HSE06 run on GaAs (gallium(III) arsenide), W dopant on a Ga site, charge +1, spin 1, about Td symmetry, nucleus: As with 1 W at 2.46 Å and 3 Ga at 2.49 Å, 2.46 Å from the atom with the most spin, mean of 4 alike (remark: the isotropic part lacks core polarization; in a test radical the isotropic part was over 25% off the all-electron value) finished: ⁷⁵As hyperfine principal component A_1 (ordered by increasing magnitude) = -36.3 MHz, ⁷⁵As A-tensor principal value (second largest in magnitude) = -36.3 MHz, largest-magnitude principal value of the ⁷⁵As hyperfine tensor = -53.4 MHz
harmonic transition-state theory on rev-vdW-DF2 run on the reaction AlH3Cl* + ZrCl3* → ZrHCl3* + AlH2Cl* on Al-terminated D023-ZrAl3(110) (remark: this method missed its lab check on barriers) finished: lg(k_f/s⁻¹) at 200 °C, site-normalised, unit coverages = 12.2, lg(k_f/s⁻¹) at 300 °C, site-normalised, unit coverages = 12.4, lg(k_f/s⁻¹) at 400 °C, site-normalised, unit coverages = 12.6, log10 of the reverse reaction rate per site in s⁻¹ at unit coverages and 300 °C = 5.4
PBEsol on r2SCAN geometries run on silicon interstitial in amorphous Ni55W45, relaxed from the largest voids, mean over sites (remark: not checked against measurements; a learned potential made the glass) finished: heat of solution relative to bulk Si = -1.18 eV, E_sol at the saddle point of the easiest hop, referenced to bulk Si = 0.38 eV
PBEsol with a finer k-mesh on r2SCAN+rVV10 geometries run on wurtzite Al0.67Sc0.33N(0001) capacitor with short-circuited Mo(110) electrodes, 8 cation planes thick, ordered alloy with zigzag chains of the rarer cation, bcc Mo strained to fit the film, abrupt single-domain model, with Hf in place of all the outermost cations at its top interface, at the top electrode (remark: the same calculation in r2SCAN+rVV10 missed its lab check; includes any change in the interface's bonding) finished: n-type SBH difference between polarization states (away from minus toward the electrode) = -0.02 eV
ωB97M-V/SMD//B3LYP-D4 run on oxidative attack of aqueous ClO⁻ on the Ge–Si bond of the GeH3–SiH3 cluster model of SiGe, 3 further explicit waters, etchant at 1 mol/L, one-step oxidation (remark: this method missed its lab check) finished: reactant complex (RC) electronic energy relative to infinitely separated reactants = -21.9 kJ/mol, electronic energy of the transition state relative to the separated reactants (Ge-O forms, Si-O forms, Ge-Si breaks and O-Cl breaks) = -1.7 kJ/mol, E_el(product complex) − E_el(separated reactants) = -449.1 kJ/mol
rev-vdW-DF2 run on SiCl2CH3 adsorbed on Si/Ti-terminated C54-TiSi2(131) (axes a < b < c) (remark: this method missed its lab check; some starts fell apart, so it may be short-lived) finished: E_form using CH4, SiH4, HCl and H2 gases as references = -3.47 eV
r2SCAN+rVV10 run on α-cristobalite SiO2(101) with 4.9 single silanols per nm², reaction O-B(OiPr)2* + H2O → O-B(OH)(OiPr)* + iPrOH (co-reactant's ligand exchange; following O-H* + B(OiPr)3 → O-B(OiPr)2* + iPrOH; the grafted B is bonded to one O of the surface), 1.63 nm² cell (remark: not checked against measurements) finished: adsorption energy prior to reaction (negative values indicate binding) = -0.67 eV, final-state energy with the by-product desorbed, referenced to the isolated reactants = 0.54 eV, reaction energy from separated reactants to separated products at the most favorable site found = 0.13 eV, ΔE (separated reactants → adsorbed products, before desorption) = -0.42 eV, energy required to desorb the gaseous product = 0.96 eV
transition-state theory on RPBE with PBEsol's prefactor run on a single Hf adatom at a B step (with a triangular microfacet) of Rh(111) (remark: the same calculation in r2SCAN+rVV10 missed its lab check on barriers) finished: k_edge per path for hopping along the step foot (T = 25 °C) = 870000 s⁻¹, k_edge per path for hopping along the step foot (T = 100 °C) = 1.5e+07 s⁻¹, k_edge per path for hopping along the step foot (T = 250 °C) = 3.8e+08 s⁻¹, k_edge per path for hopping along the step foot (T = 400 °C) = 2.3e+09 s⁻¹